Computed values

According to HSE06, the Cu_In defect in wolframite-type InO4V (on 1 of 4 sublattice sites) has an a-axis length of 4.629 Å, a b-axis length of 5.625 Å, a cell length c of 4.885 Å, a doped-site bond distance d_avg, averaged over the 6 nearest neighbours of 2.051 Å and a relative change in mean atomic volume of -2.821 %.
At the PBEsol level, the Bi_Se defect (next to 3 Ga) in a sheet of AlGaSe2 (doped with 25% bismuth) (remark: doubtful) shows a WF of 4.96 eV.